## wurtzite GaN (P63mc), Fe on Ga's site next to interstitial N, charge +1, spin 5/2, about C1 symmetry, nucleus: Ga with 4 N at 1.93 to 1.96 Å, 3.17 Å from the atom with the most spin
PBEsol on HSE06 geometries results
remark: a state with opposed spins is lower; not HSE06's ground state; the isotropic part lacks core polarization
isotropic hf interaction constant a of ⁶⁹Ga: 8.52 MHz
dipolar hyperfine coupling T(⁶⁹Ga) (A∥ = A<sub>iso</sub> + 2T): 1.13 MHz

## zinc-blende GaP (F-43m), Zr on Ga's site, charge -1, spin 1, about Td symmetry, nucleus: Ga with 4 P at 2.35 to 2.36 Å, 7.72 Å from the atom with the most spin, mean of 12 alike
DD-PBE0 on HSE06 geometries results
remark: a mean over unlike nuclei or directions; the isotropic part lacks core polarization
isotropic hf interaction constant a of ⁶⁹Ga: 5.40 MHz
dipolar hyperfine coupling T(⁶⁹Ga) (A∥ = A<sub>iso</sub> + 2T): 0.18 MHz

## zinc-blende GaAs (F-43m), interstitial Pt, charge +1, spin 1/2, about C1 symmetry, nucleus: Ga with 4 As at 2.44 to 2.46 Å, 2.44 Å from the atom with the most spin
DD-PBE0 on HSE06 geometries results
remark: the isotropic part lacks core polarization
isotropic hf interaction constant a of ⁶⁹Ga: -35.1 MHz
dipolar hyperfine coupling T(⁶⁹Ga) (A∥ = A<sub>iso</sub> + 2T): -1.22 MHz

## β-Ga2O3 (C2/m), C on O's site next to Mg on Ga's site, charge +2, spin 1/2, on the O site with 3 Ga at a mean 1.91 Å and the Ga site with 6 O at a mean 2.00 Å, about C1 symmetry, nucleus: Ga with 4 O at 1.79 to 1.95 Å, 2.59 Å from the atom with the most spin
DD-PBE0 on HSE06 geometries results
remark: the isotropic part lacks core polarization
isotropic hf interaction constant a of ⁶⁹Ga: 97.4 MHz
dipolar hyperfine coupling T(⁶⁹Ga) (A∥ = A<sub>iso</sub> + 2T): 6.11 MHz

## diamond cubic Si (Fd-3m), Ga on Si's site next to interstitial Ni, charge 0, spin 1/2, about Cs symmetry, nucleus: Ga with 4 Si at 2.36 to 2.55 Å and 1 Ni at 2.37 Å, part of the defect, 2.37 Å from the atom with the most spin
DD-PBE0 on HSE06 geometries results
remark: the isotropic part lacks core polarization
isotropic hf interaction constant a of ⁶⁹Ga: -4.67 MHz
dipolar hyperfine coupling T(⁶⁹Ga) (A∥ = A<sub>iso</sub> + 2T): 33.1 MHz

## sapphire (aluminium oxide), oxygen interstitial complexed with gallium incorporated on the aluminum sublattice, charge -1, spin 1/2, about C1 symmetry, nucleus: Ga with 6 O at 1.90 to 2.15 Å, part of the defect, 4.08 Å from the atom with the most spin
PBEsol on HSE06 geometries results
remark: this charge is never the stable one; the isotropic part lacks core polarization
isotropic hf interaction constant a of ⁶⁹Ga: -21.6 MHz
dipolar hyperfine coupling T(⁶⁹Ga) (A∥ = A<sub>iso</sub> + 2T): 3.66 MHz

## low quartz (silicon(IV) oxide), potassium at an interstitial site complexed with gallium incorporated on the silicon sublattice, charge +1, spin 1/2, about C1 symmetry, nucleus: Ga with 4 O at 1.75 to 1.93 Å, part of the defect, 1.93 Å from the atom with the most spin
DD-PBE0 on HSE06 geometries results
remark: HSE06, which gave the structure, may spread the hole too far; the isotropic part lacks core polarization
isotropic hf interaction constant a of ⁶⁹Ga: -77.4 MHz
dipolar hyperfine coupling T(⁶⁹Ga) (A∥ = A<sub>iso</sub> + 2T): -1.70 MHz